DFT results

crystal & symmetry & theory & atomic volume [A^3/atom] \\
\hline
Hf1 O4 Sn1 & Cmmm, no. 65 & GGA-PBE & 12.7 \\